Calculated properties

Formula  Symmetry  Theory  Volume [Å³ per atom]
hexagonal Cs3Ba2Be3F13  #176  r2SCAN meta-GGA  17.2